Simulation summary

hexagonal niobium nitride (NbN) in #187, palladium impurity atoms dissolved, rich limits set by the pure elements or spontaneous vacancies, ignoring other compounds
functional: PBEsol on r2SCAN geometries
remark: the same calculation in r2SCAN missed its lab check; this route is in doubt
equilibrium activation energy of diffusion by N vacancies, from its most stable site (Nb-rich): 7.00 eV
equilibrium activation energy of diffusion by N vacancies, from its most stable site (N-rich): 14.99 eV